DFT results

2H-MoS2 (P63/mmc) with Re on 12.5% of the Mo sites (2.3×10²¹ cm⁻³), bulk layered crystal, periodic array of neutral dopants, at the undoped r2SCAN+rVV10 lattice, no spin-orbit coupling / r2SCAN on r2SCAN+rVV10 geometries (remark: not checked against measurements) / E(lowest split CBM level, doped) − E_CBM(undoped): -0.159 eV / CB-edge spectral weight in the lowest split level: 47 % / energy shift on doping of the second-lowest component of the split conduction band minimum: -0.059 eV / spectral weight carried by the second-lowest level arising from the conduction-band-edge splitting: 33 % / 3rd-lowest CBM sublevel shift (doped minus undoped): -0.016 eV / spectral weight of the third-lowest level into which the conduction band edge splits: 10 %
Te-substituted 4H-SiC (P63mc, 2.08% of C atoms replaced, dopant density 1.0×10²¹ cm⁻³), periodic array of neutral dopants, site beside 4 Si (hexagonal), at the undoped r2SCAN lattice, site symmetry m, no spin-orbit coupling / TASK on r2SCAN geometries (remark: not checked against measurements; another form is close in energy, and other methods may prefer it; the conduction band edge is ill-defined) / E(lowest split CBM level, doped) − E_CBM(undoped): -1.220 eV / CB-edge spectral weight in the lowest split level: 15 % / energy shift on doping of the second-lowest component of the split conduction band minimum: -0.129 eV / spectral weight carried by the second-lowest level arising from the conduction-band-edge splitting: 14 % / 3rd-lowest CBM sublevel shift (doped minus undoped): -0.018 eV / spectral weight of the third-lowest level into which the conduction band edge splits: 60 %
diamond-structure Si (Fd-3m) in which Bi replaces 0.463% of the atoms (N_Bi = 2.3×10²⁰ cm⁻³), neutral dopants in a periodic supercell, undoped r2SCAN lattice parameters, without SOC / TASK on r2SCAN geometries (remark: not checked against measurements) / E(lowest split CBM level, doped) − E_CBM(undoped): -0.066 eV / CB-edge spectral weight in the lowest split level: 46 % / energy shift on doping of the second-lowest component of the split conduction band minimum: -0.014 eV / spectral weight carried by the second-lowest level arising from the conduction-band-edge splitting: 50 %
zinc-blende SiC (3C, F-43m) containing 7.6×10²⁰ Sb atoms/cm³ in place of 1.56% of the C atoms, neutral dopants in a periodic supercell, undoped r2SCAN lattice parameters, without SOC / TASK on r2SCAN geometries (remark: not checked against measurements) / E(lowest split CBM level, doped) − E_CBM(undoped): -0.344 eV / CB-edge spectral weight in the lowest split level: 32 % / energy shift on doping of the second-lowest component of the split conduction band minimum: 0.025 eV / spectral weight carried by the second-lowest level arising from the conduction-band-edge splitting: 66 %
R3m InGaZnO4 with 25% of the In atoms replaced by Ti (3.1×10²¹ cm⁻³), crystalline, separate Ga and Zn layers, periodic dopants (q = 0), undoped r2SCAN cell, w/o SOC / TASK on r2SCAN geometries (remark: not checked against measurements; dopant states pin the Fermi level, so the carrier count is an estimate) / doping-induced shift of the lowest majority-spin CBM sublevel: 0.172 eV / majority-spin spectral weight of the lowest CBM sublevel: 73 % / energy change from undoped to doped crystal for the second-lowest majority-spin sublevel of the conduction band minimum: 0.514 eV / spectral weight of the second-lowest level into which the conduction band edge splits (majority spin): 22 %
Ge (Fd-3m) with N on 1.85% of the Ge sites (8.1×10²⁰ cm⁻³), periodic array of neutral dopants, at the undoped r2SCAN lattice, no spin-orbit coupling, conduction band edge taken at L / HSE06 on r2SCAN geometries (remark: not checked against measurements; its carriers are neither clearly free nor bound; the conduction band edge is ill-defined) / E(lowest split CBM level, doped) − E_CBM(undoped): -0.761 eV / CB-edge spectral weight in the lowest split level: 31 % / energy shift on doping of the second-lowest component of the split conduction band minimum: 0.222 eV / spectral weight carried by the second-lowest level arising from the conduction-band-edge splitting: 66 %
silicon-doped InAs (F-43m) with a dopant concentration of 6.6×10²⁰ atoms/cm³ (3.7% of the indium replaced), periodic doping, neutral charge state, lattice vectors held at pristine r2SCAN+rVV10 values, SOC off / LAK on r2SCAN geometries (remark: not checked against measurements) / E(lowest split CBM level, doped) − E_CBM(undoped): -0.188 eV / CB-edge spectral weight in the lowest split level: 88 % / energy shift on doping of the second-lowest component of the split conduction band minimum: 0.724 eV / spectral weight carried by the second-lowest level arising from the conduction-band-edge splitting: 10 %
In-substituted 4H-SiC (P63mc, 2.78% of Si atoms replaced, dopant density 1.3×10²¹ cm⁻³), charge-neutral periodic doping, hexagonal site bonded to 4 carbon atoms, cell fixed to the undoped r2SCAN lattice, dopant site symmetry 3m, no spin-orbit interaction / HSE06 on r2SCAN geometries (remark: not checked against measurements; another form is close in energy, and other methods may prefer it; its carriers are neither clearly free nor bound) / doping-induced shift ΔE of the lowest sublevel of the split CB edge for minority-spin electrons: 0.053 eV / spectral weight carried by the lowest level split from the bottom of the conduction band, for minority spin: 81 % / energy shift on doping of the second-lowest component of the split conduction band minimum in the minority-spin channel: 0.248 eV / host CBM character of the second-lowest CBM-derived minority-spin level: 16 %